First-principles data

Task: estimate the HSE06 on r2SCAN geometries result for a Zn atom (bonded to 3 O; to 4 O without the defect; 2.28 Å from the defect) at an O vacancy (charge +2; the missing O was bonded to 1 In and 3 Zn; nearest metals In at 2.0 Å, Zn at 2.0 Å, Zn at 2.3 Å, Zn at 3.1 Å and Zn at 3.2 Å) in amorphous InGaZnO₄ with a low mass density of 4.75 g cm⁻³ (remark: such values missed their lab check; a learned potential made the glass).
Answer: quadrupole coupling C_Q of ⁶⁷Zn 45.1 MHz